Relaxed structures from a DFT study of B on N's site next to C on N's site in BN (P63/mmc); at the measured lattice

They can include metastable forms, forms that only their symmetry keeps from distorting, and reference structures, such as a clean host or a free molecule. Many lattices were held, and may come from another functional. Learned potentials proposed many of the starting structures, and made any amorphous part.

A supercell with the defect (85 B, 1 C and 82 N atoms, charge -1), relaxed in r2SCAN:
168
Lattice="-8.764 6.5056 -6.661 -8.764 6.5056 6.661 8.764 6.5056 -6.661" pbc="T T T"
B -1.314 12.322 -11.653
N -1.28 13.781 -11.655
C -0.03 11.536 -11.616
B -6.256 9.398 -8.333
B -3.75 9.4 -8.339
B -1.246 9.401 -8.324
B 1.255 9.399 -8.278
B 3.758 9.399 -8.296
N -5.004 10.122 -8.334
N -2.5 10.122 -8.321
N 0.006 10.122 -8.262
N 2.509 10.122 -8.272
B -5.004 11.567 -8.331
B -2.498 11.566 -8.325
B 0.004 11.566 -8.303
N -6.257 12.29 -8.328
N -3.753 12.29 -8.325
N -1.249 12.29 -8.307
B -6.258 13.736 -8.323
B -3.753 13.735 -8.325
B -1.248 13.733 -8.325
N -5.005 14.459 -8.319
N -2.501 14.458 -8.326
B -5.006 15.905 -8.317
N -6.257 16.627 -8.315
B -9.937 14.426 -5.281
N -8.699 13.71 -5.103
B -10.005 16.019 -5.105
N -6.222 5.065 -4.967
N -3.736 5.079 -4.999
N -1.253 5.091 -5.003
N 1.227 5.103 -4.988
N 3.697 5.122 -4.981
N 6.143 5.18 -5.044
B -7.495 5.778 -5.039
B -4.992 5.795 -4.999
B -2.5 5.81 -5.004
B -0.013 5.823 -4.995
B 2.466 5.839 -4.982
B 4.931 5.877 -4.998
N -7.502 7.246 -5.039
N -4.997 7.244 -5.02
N -2.5 7.255 -5.006
N -0.009 7.268 -4.993
N 2.479 7.286 -4.98
N 4.965 7.315 -4.978
B -8.768 7.96 -5.013
B -6.257 7.962 -5.021
B -3.753 7.97 -5.012
B -1.256 7.985 -4.997
B 1.237 8.001 -4.985
B 3.727 8.022 -4.976
B 6.242 8.003 -4.989
N -8.759 9.414 -5.01
N -6.244 9.407 -5.008
N -3.744 9.415 -5.008
N -1.248 9.428 -4.995
N 1.247 9.445 -4.98
N 3.742 9.461 -4.976
B -10.009 10.148 -5.012
B -7.498 10.123 -5.006
B -4.995 10.131 -5.008
B -2.497 10.143 -5.001
B -0.001 10.159 -4.987
B 2.496 10.176 -4.979
N -10.001 11.59 -5.038
N -7.481 11.561 -5.002
N -4.983 11.573 -5.007
N -2.489 11.586 -4.999
N 0.006 11.602 -4.987
B -8.727 12.285 -5.045
B -6.232 12.291 -5.003
B -3.737 12.303 -4.999
B -1.243 12.317 -4.993
N -6.214 13.729 -4.972
N -3.727 13.746 -4.992
N -1.238 13.76 -4.996
B -4.974 14.466 -4.969
B -2.486 14.479 -4.998
N -4.959 15.909 -4.97
B -7.461 14.455 -4.906
B -6.207 16.628 -4.863
N -7.402 15.871 -4.649
B -8.636 16.617 -4.554
B -2.5 2.892 -1.66
B 0.004 2.89 -1.667
N -3.752 3.616 -1.652
N -1.248 3.615 -1.671
N 1.255 3.615 -1.672
B -3.752 5.062 -1.66
B -1.248 5.061 -1.677
B 1.256 5.061 -1.672
N -5.004 5.785 -1.652
N -2.5 5.784 -1.68
N 0.004 5.783 -1.682
B -7.508 7.228 -1.659
B -5.003 7.23 -1.667
B -2.499 7.23 -1.688
B 0.003 7.231 -1.683
N -8.76 7.953 -1.664
N -6.256 7.953 -1.665
N -3.752 7.953 -1.681
N -1.248 7.95 -1.707
N 1.255 7.953 -1.669
B -11.264 9.398 -1.67
B -8.76 9.397 -1.672
B -6.256 9.398 -1.67
B -3.75 9.4 -1.677
B -1.248 9.398 -1.669
B 1.253 9.4 -1.661
N -12.516 10.122 -1.665
N -10.012 10.121 -1.674
N -7.509 10.121 -1.67
N -5.004 10.122 -1.672
N -2.501 10.122 -1.684
N 0.003 10.12 -1.676
B -15.022 11.567 -1.657
B -12.516 11.568 -1.671
B -10.012 11.567 -1.677
B -7.508 11.568 -1.667
B -5.004 11.567 -1.665
B -2.499 11.566 -1.663
N -13.768 12.29 -1.668
N -11.264 12.29 -1.679
N -8.76 12.29 -1.669
N -6.257 12.29 -1.659
N -3.753 12.29 -1.666
N -1.249 12.289 -1.663
B -13.767 13.736 -1.674
B -11.262 13.737 -1.681
B -8.761 13.738 -1.657
B -3.753 13.735 -1.655
B -1.248 13.732 -1.657
N -15.02 14.458 -1.672
N -12.515 14.459 -1.681
N -10.012 14.459 -1.665
N -2.501 14.458 -1.658
B -6.258 5.062 -1.634
N -7.507 5.785 -1.632
B 0.003 11.564 -1.649
B -6.258 13.736 -1.643
N -7.509 14.458 -1.625
N -5.005 14.459 -1.643
B -2.491 5.822 1.631
N -2.481 7.261 1.566
B -3.739 8.013 1.628
B -2.618 10.256 1.612
N -2.511 2.942 1.667
B -3.759 3.666 1.676
N -6.259 5.112 1.677
N -3.753 5.107 1.669
B -7.51 5.825 1.675
B -5.002 5.834 1.666
N -7.508 7.267 1.673
N -4.999 7.278 1.658
B -8.758 7.985 1.668
B -6.258 7.995 1.672
N -11.249 9.418 1.655
N -8.77 9.429 1.665
N -6.293 9.439 1.677
N -3.824 9.462 1.68
B -12.495 10.139 1.662
B -10.013 10.151 1.658
B -7.532 10.162 1.672
B -5.058 10.177 1.686
N -7.508 5.784 4.996
B -7.508 7.227 4.999
N -8.76 7.952 4.997
